BaBi4Ti4O15 (Cm, monoclinic)
functional: r2SCAN meta-GGA
enthalpy of formation: -2.52 eV per atom

Bi3Al3W2Se13 (P312, trigonal), spin-restricted
functional: HSE06+D3
enthalpy of formation: -0.58 eV per atom

BaNbO3 (Cmcm, orthorhombic)
functional: r2SCAN+rVV10
enthalpy of formation: -3.04 eV per atom

Cu2ThI6 (C2/m, monoclinic)
functional: r2SCAN+rVV10
enthalpy of formation: -0.86 eV per atom

AuInSe2 (I-42m)
functional: HSEsol
enthalpy of formation: -0.43 eV per atom

TiIrSi (F-43m, cubic)
functional: r2SCAN meta-GGA
enthalpy of formation: -0.85 eV per atom

MgSc8In22TcS48 (P1, triclinic)
functional: r2SCAN meta-GGA
enthalpy of formation: -1.09 eV per atom

Cs2LiAlAs2 (Ibam, orthorhombic)
functional: r2SCAN meta-GGA
enthalpy of formation: -0.78 eV per atom